First-principles data

crystal	symmetry	method	result
CaMgAu$_2$Al$_2$	P$\bar{3}$m1	r2SCAN	average QTAIM charge of Ca 1.44 e; average QTAIM charge of Mg 1.60 e; average QTAIM charge of Au -2.80 e; average QTAIM charge of Al 1.28 e
MgPd$_2$Ag$_2$	C2/m	r2SCAN	plasma energy 6.66 eV; r.m.s. Fermi speed 9.28 ×10⁵ m/s; ρ$_{0λ}$ product 10.6 ×10⁻¹⁶ Ω m²; minimum plasma energy ħω_p 6.46 eV; Drude plasma energy (maximum over directions) 6.78 eV; resistivity–mean free path product along the best axis 9.77 ×10⁻¹⁶ Ω m²
HfTi3P2	I4mm	r2SCAN	calculated fundamental gap including spin–orbit effects 0.00 eV
Ti$_6$VMn$_2$	C2/m	r2SCAN	atomic volume 15.8 A^3/atom
LiCuSnO4	C2/m	r2SCAN	number of electrons in occupied 2p states per O atom 5.0; O 2p-band center vs. VBM (occupied states) -2.82 eV
La2CoCuZn	#11	r2SCAN	V$_{zz}$(Co) -6.81 ×10²¹ V/m²; EFG asymmetry parameter η at the Co site 0.51; Co quadrupolar coupling magnitude 69.1 MHz; highest ν$_{NQR}$(Co) 14.4 MHz; V$_{zz}$(Cu) 3.59 ×10²¹ V/m²; EFG asymmetry parameter η at the Cu site 0.59
CaMg2Au4	Immm	r2SCAN	Ca 3d partial density of states at the Fermi level per eV per Ca atom 0.32; Au 5d partial density of states at the Fermi level per eV per Au atom 0.039
PbHgNpCl$_6$	P$\bar{3}$1c	r2SCAN+rVV10	m$_e$* (DOS) 18 m_0; CB effective density of states at 300 K 2e+21 cm^-3; separation between the lowest conduction band and the next one of the same spin 0.00 eV; energy of the opposite-spin conduction band minimum above the CBM 0.54 eV; hole effective mass m$_p$* 5.6 m_0; DOS effective mass m*$_{DOS}$ (holes) 2.8 m_0
Ba$_2$YBiO$_6$	C2/m	r2SCAN	energy separation between the two highest valence bands 0.04 eV
MnPd$_6$In$_3$	P2$_1$/m	r2SCAN	number of electrons in occupied 3d states per Mn atom 5.4; centroid of the occupied Mn 3d PDOS (E$_F$ = 0) -3.47 eV; number of electrons in occupied 4d states per Pd atom 9.4; centroid of the occupied Pd 4d PDOS (E$_F$ = 0) -3.05 eV; number of electrons in occupied 5s states per In atom 1.1; centroid of the occupied In 5s PDOS (E$_F$ = 0) -6.50 eV
ScMgPd	Cmcm	r2SCAN	V$_{zz}$(Sc) 1.10 ×10²¹ V/m²; EFG asymmetry parameter η at the Sc site 0.87; Sc quadrupolar coupling magnitude 5.83 MHz; highest ν$_{NQR}$(Sc) 1.15 MHz; V$_{zz}$(Mg) 2.09 ×10²¹ V/m²; EFG asymmetry parameter η at the Mg site 0.23
Hf$_3$FeRh$_2$GaAl$_2$	Imm2	r2SCAN	first-neighbor distance r(Fe–Al) 2.45 angstrom; first-neighbor distance r(Fe–Ga) 2.45 angstrom; first-neighbor distance r(Rh–Al) 2.62 angstrom; first-neighbor distance r(Hf–Rh) 2.75 angstrom
Y3ScSi2	Immm	r2SCAN	magnetization M 0.25 Bohr magnetons per atom
Ca2RhZn6	P-3m1	r2SCAN	shear modulus G 25.5 GPa; Young modulus 68.4 GPa; Poisson ratio 0.34; crystal density 5.95 g/cm^3; bulk modulus 70.5 GPa; A^U 2.7
Y$_8$MgC$_4$	C2/m	r2SCAN	worst-axis ρ$_{0λ}$ 106 ×10⁻¹⁶ Ω m²; spin polarization P of the electric current 5 %
Ag$_5$InF$_8$	I$\bar{4}$	r2SCAN	effective mass of holes in the a–b plane 3.3 m_0